DFT results

| Compound | Space group | Case | Method | Hole mass (harmonic mean over directions) [m_e] |
|---|---|---|---|---|
| InGaAlN₃ | P3m1 | (0001) plane strained biaxially by +2.25% | PBE | 0.523 |